{"compound": "ceria (CeO2)", "space_group": "Fm-3m", "system": "Se on O's site", "method": "DFT (r2SCAN)", "net atomic charge of Se from Bader analysis, defect charge state +6 [e]": 1.97, "net atomic charge of Se from Bader analysis, defect charge state 0 [e]": -0.68}